Calculated properties

Within revTPSS, ordered In₀.₅Sc₀.₅N (P3m1) is found to have an average volume per atom of 15 A^3/atom.